[r²SCAN] W₇Ba₉O₂₇ in R3̄m, No. 166: atomic volume = 13.9 A^3/atom